First-principles data

With r²SCAN-D4/SMD//B3LYP-D4, we obtain for the aqueous cleavage of the Si-H bond of Si(OH)3-H by HF with H3O⁺ (3 further explicit waters, etchant at 1 mol/L, its parts already together, associative path) (remark: this method missed its lab check; the change with temperature is unreliable) a base-10 logarithm of the per-bond Eyring rate in s⁻¹ at 80 °C and a pre-associated etchant concentration of 1 mol L⁻¹ of 2.4.